Calculated properties

Task: estimate the LDA result for KGeP (space group R3m).
Answer: lowest optical phonon at the zone centre (negative if imaginary) 104.0 cm⁻¹

Q: What does r²SCAN give for SnInCu2Pt2 (space group I4mm, no. 107)?
A: The lowest optical phonon at the zone centre (negative if imaginary) is 75.25 cm⁻¹.

Task: estimate the HSE06 result for SnScTe (space group P4/nmm, no. 129) (-1% equibiaxial strain in (001)).
Answer: lowest optical phonon at the zone centre (negative if imaginary) -36.75 cm⁻¹

Q: What does PBEsol give for MgCN2 (space group P6_3/mmc, no. 194) (+2.25% [1-100]/[11-20] shear strain)?
A: The lowest optical phonon at the zone centre (negative if imaginary) is 30.00 cm⁻¹, the mean lattice thermal conductivity at 300 K is 18.53 W/(m K), the lattice thermal conductivity across the c axis at 300 K is 19.25 W/(m K) and the mean lattice thermal conductivity at 300 K with a single isotope of each element is 18.99 W/(m K).

Q: What does HSE06+D3(BJ) give for PtNO2F6 (space group Cmmm, no. 65) (at p = 1.5 GPa)?
A: The lowest optical phonon at the zone centre (negative if imaginary) is -662.6 cm⁻¹.

Task: estimate the PBEsol result for Fe2Ba3S6 (space group I4/mmm, no. 139) (remark: not the ground state).
Answer: lowest optical phonon at the zone centre (negative if imaginary) 41.92 cm⁻¹

Task: estimate the HSE06 result for Nb2Ta2CN (space group P-3m1, no. 164).
Answer: lowest optical phonon at the zone centre (negative if imaginary) 78.60 cm⁻¹

Task: estimate the PET-OMAD-S+D3(BJ) (machine-learned potential) result for Bi2CuAgSe4 (space group I-4, no. 82) (at p = 4 GPa).
Answer: lowest optical phonon at the zone centre (negative if imaginary) -46.86 cm⁻¹